Calculated properties

near-interface V_Si at SiO₂/4H-SiC(112̄0), site coordinated to 4 C in the 4H-SiC layer, at a distance of 6.8 Å from interface 1; HSE06 (remark: one site in one model; the defect moves or rebonds away from this site); net spin moment (charge state +1): 1 μB; shortest distance across the vacancy, C-C (charge state +1): 1.56 Å; largest Hirshfeld spin of one atom, on C (charge state +1): 0.46 μB
a Si dangling bond (backed by three N) with P in place of the Si near the interface of SiO2 on Si3N4 (model 2), 2.3 Å into the amorphous Si3N4 from interface 1; HSE06 (remark: one site in one model); net spin moment (charge state 0): 0.00 μB; length of the P atom's shortest bond, to N (charge state 0): 1.680 Å; intrinsic atomic orbital (IAO) charge of the P atom (charge state 0): 1.01 e
O dangling bond (backed by one Si) with added CH3 near the interface of SiO2 on Si0.75Ge0.25(001) strained to Si, 5.4 Å into the a-SiO₂ from interface 1; HSE06 (remark: one site in one model); net spin moment (charge state 0): 0.00 μB
Cu-on-Ga substitutional defect near the amorphous Al₂O₃/amorphous InGa₃Zn₂O₈ heterointerface, interface 1, depth 0.4 Å into a-InGa₃Zn₂O₈, 4 oxygen neighbors; HSE06 (remark: one site in one model; its depth differs with its charge); net spin moment (charge state +3): 1 μB; length of the Cu atom's shortest bond, to O (charge state +3): 1.804 Å; intrinsic atomic orbital (IAO) charge of the Cu atom (charge state +3): 1.38 e; largest Hirshfeld spin of one atom, on O (charge state +3): 0.53 μB
regular O atom (as a self-trapping site) near the interface of amorphous HfO2 on amorphous SiO2, interface 1, depth 1.1 Å into a-HfO₂, 2 hafnium neighbors; HSE06 (remark: one site in one model); net spin moment (charge state 0): 0.00 μB
complex of one oxygen vacancy and 2 hydrogen atoms near the a-ZrO₂/a-Al₂O₃ interface, 0.1 Å into the a-Al₂O₃ from interface 1; HSE06 (remark: one site in one model); net spin moment (charge state -2): 0.00 μB
V_O carrying 2 extra H atoms near the HfO₂/Ge(001) heterointerface, a-HfO₂, 0.4 Å from interface 1 = upper Ge(001) surface in contact with HfO₂; HSE06 (remark: one site in one model); net spin moment (charge state 0): 0.00 μB
interstitial H near the interfaces of HfO₂ over SiO₂ on Si(110), 6.5 Å deep in the Si from interface 1, upper Si(110) surface facing SiO₂, bonds to 2 Si at charge +1 vs. 1 Si at charge -1; HSE06 (remark: one site in one model); net spin moment (charge state 0): 1 μB; length of the H atom's shortest bond, to Si (charge state 0): 1.611 Å; intrinsic atomic orbital (IAO) charge of the H atom (charge state 0): -0.11 e; largest Hirshfeld spin of one atom, on Si (charge state 0): 0.20 μB
H_i near the o-HfO₂(100)/a-Al₂O₃ interface, host a-Al₂O₃, depth from interface 1: 3.5 Å, bonded neighbors: 1 O at q = +1, 2 Al at q = -1; HSE06 (remark: one site in one model; its depth differs with its charge); net spin moment (charge state +1): 0.00 μB; length of the H atom's shortest bond, to O (charge state +1): 0.970 Å; intrinsic atomic orbital (IAO) charge of the H atom (charge state +1): 0.38 e
Ga dangling bond with three N back-bonds and added OH near the SiO₂ interface on the polar faces of Al₀.₂₅Ga₀.₇₅N, in Al₀.₂₅Ga₀.₇₅N, 0.5 Å from the metal-polar Al₀.₂₅Ga₀.₇₅N(0001)/SiO₂ interface (no. 1); HSE06 (remark: one site in one model; the passivant also bonds to other atoms); net spin moment (charge state 0): 0.00 μB
one F atom on free-standing monolayer 1H-MoS2 with one S vacancy in the upper face, at the transition state for passing through; RPBE-D3(0) on r2SCAN+rVV10 geometries (remark: bonds of the sheet break open); net spin moment: 1 μB
one He atom on free-standing graphene with a trivacancy, at the transition state for passing through; HSE06-D3(BJ) on r2SCAN+rVV10 geometries (remark: the spin state depends on the k-mesh); net spin moment: 0.00 μB; size of the largest atomic moment that opposes the main one (in its PAW sphere): 0.14 μB; size of the largest atomic moment (in its PAW sphere): 0.61 μB
nitrogen vacancy with an added hydrogen atom near the interface of Si₃N₄ deposited on the polar faces of GaN, 1.4 Å from the Si₃N₄/Ga-face GaN(0001) interface (interface 1), on the GaN side; HSE06 (remark: one site in one model; the passivant doesn't stay bonded at the defect; the defect moves or rebonds away from this site; its depth differs with its charge); net spin moment (charge state +1): 1 μB; length of the H atom's shortest bond, to N (charge state +1): 1.023 Å; intrinsic atomic orbital (IAO) charge of the H atom (charge state +1): 0.31 e; largest Hirshfeld spin of one atom, on Ga (charge state +1): 0.29 μB
nitrogen substituting for oxygen together with added hydrogen near the amorphous HfO₂/amorphous In₃GaZn₂O₈ interface, 0.5 Å into the a-In₃GaZn₂O₈ from interface 1; HSE06 (remark: one site in one model; the passivant doesn't stay bonded at the defect); net spin moment (charge state +6): 0.00 μB
Ga_As substitutional defect near the HfO₂/GaAs(110) interface, depth 7.3 Å into GaAs from interface 1 (top GaAs(110)/HfO₂ interface), bonded to 4 Ga; HSE06 (remark: one site in one model); net spin moment (charge state +2): 0.00 μB; length of the Ga atom's shortest bond, to Ga (charge state +2): 2.428 Å; intrinsic atomic orbital (IAO) charge of the Ga atom (charge state +2): 0.15 e
interstitial O near the interface of amorphous HfO2 on amorphous In2O3, 0.3 Å into the amorphous HfO2 from interface 2, bonded to 1 Hf + 2 O at charge +2, bonded to 3 Hf at charge -2; HSE06 (remark: one site in one model; its depth differs with its charge); net spin moment (charge state -1): 1 μB; length of the O atom's shortest bond, to Hf (charge state -1): 2.122 Å; intrinsic atomic orbital (IAO) charge of the O atom (charge state -1): -0.57 e; largest Hirshfeld spin of one atom, on O (charge state -1): 0.50 μB
In-on-Hf substitutional defect near the amorphous HfO₂/amorphous InGa₃Zn₂O₈ heterointerface, interface 2, depth 5.7 Å into a-HfO₂, 7 oxygen neighbors; HSE06 (remark: one site in one model); net spin moment (charge state 0): 1 μB; length of the In atom's shortest bond, to O (charge state 0): 2.043 Å; intrinsic atomic orbital (IAO) charge of the In atom (charge state 0): 1.19 e; largest Hirshfeld spin of one atom, on O (charge state 0): 0.66 μB
interstitial O in the near-interface region of the Al₂SiO₅/GaN(0001) system, d = 1.3 Å into a-Al₂SiO₅ from interface 2 (GaN N face (0001̄) / Al₂SiO₅), 2×Al + 1×Si in the +2 state, 3×Al in the -2 state; HSE06 (remark: one site in one model; the defect moves or rebonds away from this site); net spin moment (charge state +1): 1 μB; length of the O atom's shortest bond, to Si (charge state +1): 1.606 Å; intrinsic atomic orbital (IAO) charge of the O atom (charge state +1): -0.89 e; largest Hirshfeld spin of one atom, on N (charge state +1): 0.33 μB
interstitial O in the near-interface region of the Al₂O₃/Al₀.₂₅Ga₀.₇₅N(0001) system, 4.8 Å into the Al0.25Ga0.75N from interface 1, the Ga face, (0001), of Al0.25Ga0.75N against Al2O3, bonded to 2 Al + 2 Ga at charge +2, bonded to 3 Al at charge -2; HSE06 (remark: one site in one model; the defect moves or rebonds away from this site); net spin moment (charge state 0): 0.00 μB; length of the O atom's shortest bond, to N (charge state 0): 1.445 Å; intrinsic atomic orbital (IAO) charge of the O atom (charge state 0): -0.57 e
near-interface Ga dangling bond (three N neighbours) with an extra F, SiO₂ on GaN(11̄00), z = 0.6 Å into GaN, with z = 0 at interface 1; HSE06 (remark: one site in one model); net spin moment (charge state 0): 0.00 μB; length of the F atom's shortest bond, to Ga (charge state 0): 1.753 Å; intrinsic atomic orbital (IAO) charge of the F atom (charge state 0): -0.53 e
Si dangling bond with three N back-bonds and added NH₂ near the Si₃N₄ interface on the polar faces of Al₀.₂₅Ga₀.₇₅N, 1.0 Å from the N-face Al₀.₂₅Ga₀.₇₅N (0001̄) interface (interface 2) into the amorphous Si₃N₄; HSE06 (remark: one site in one model); net spin moment (charge state 0): 0.00 μB
O vacancy near the amorphous La₂O₃/amorphous SiO₂ interface, interface 2, depth 2.9 Å into a-La₂O₃, 4 lanthanum neighbors; HSE06 (remark: one site in one model); net spin moment (charge state +2): 0.00 μB; shortest distance across the vacancy, La-La (charge state +2): 3.86 Å
substitutional Hf on the Mo site with an adjacent H adatom in freestanding single-layer 2H-MoTe₂; HSE06 (remark: the same atoms are lower as another defect; the spin is unsure; such sites, shapes and spins missed their lab check); net spin moment (charge +1): 2 μB
H interstitial near the Si(111) interface with SiO₂, host a-SiO₂, depth from interface 2: 0.8 Å, bonded neighbors: 1 O at q = +1, 1 Si at q = -1; HSE06 (remark: one site in one model); net spin moment (charge state -1): 0.00 μB; length of the H atom's shortest bond, to Si (charge state -1): 1.519 Å; intrinsic atomic orbital (IAO) charge of the H atom (charge state -1): -0.18 e
S_O substitutional defect near the interface of amorphous HfO₂ on 1L MoS₂, interface 1, depth 6.0 Å into a-HfO₂, 3 hafnium neighbors; HSE06+D3(BJ) (remark: one site in one model); net spin moment (charge state +1): 1 μB; length of the S atom's shortest bond, to Hf (charge state +1): 2.497 Å; intrinsic atomic orbital (IAO) charge of the S atom (charge state +1): -0.12 e; largest Hirshfeld spin of one atom, on S (charge state +1): 0.61 μB
carbon on oxygen's site with extra hydrogen near the interface of amorphous SiO₂ on amorphous InGaZnO₄, model 2, 3.7 Å into the a-InGaZnO₄ from interface 1; HSE06 (remark: one site in one model); net spin moment (charge state 0): 1 μB; largest Hirshfeld spin of one atom, on C (charge state 0): 0.58 μB
one Si atom on free-standing monolayer h-BN with a four-atom hole (one N and its three neighbours) whose 6 rim atoms each carry one H, at the landing position; RPBE-D3(0) on r2SCAN+rVV10 geometries; net spin moment: 2 μB
a Ge dangling bond (backed by two Si and one Ge) with added NH2 near the interface of SiO2 on relaxed Si0.25Ge0.75(001), 1.4 Å into the Si0.25Ge0.75 from interface 1; HSE06 (remark: one site in one model; the passivant also bonds to other atoms; its depth differs with its charge); net spin moment (charge state 0): 0.00 μB
substitutional Y on the W site with an adjacent H adatom in freestanding single-layer 2H-WS₂; HSE06 (remark: the same atoms are lower as another defect; the spin is unsure; may be a broken-symmetry spin state; such sites, shapes and spins missed their lab check); net spin moment (charge 0): 0.0 μB
Si_2Ge≡Ge• dangling bond with added F, near the SiO₂/relaxed Si₀.₅Ge₀.₅(001) interface, z = 0.5 Å into Si₀.₅Ge₀.₅, with z = 0 at interface 2; HSE06 (remark: one site in one model); net spin moment (charge state 0): 0.00 μB; length of the F atom's shortest bond, to Ge (charge state 0): 1.759 Å; intrinsic atomic orbital (IAO) charge of the F atom (charge state 0): -0.54 e
vacant Ge site near the boundary between Al₂O₃ and a Ge(001) substrate, Ge side of interface 1 (upper Ge(001) face adjoining Al₂O₃), depth 7.6 Å, site with 4 Ge neighbors; HSE06 (remark: one site in one model); net spin moment (charge state -1): 1 μB; shortest distance across the vacancy, Ge-Ge (charge state -1): 3.16 Å; largest Hirshfeld spin of one atom, on Ge (charge state -1): 0.17 μB
O vacancy close to the o-Hf₀.₅Zr₀.₅O₂(100)/a-Al₂O₃ heterointerface, interface 1, depth 5.1 Å into a-Al₂O₃, 3 aluminum neighbors; HSE06 (remark: one site in one model); net spin moment (charge state +2): 0.00 μB; shortest distance across the vacancy, Al-Al (charge state +2): 3.15 Å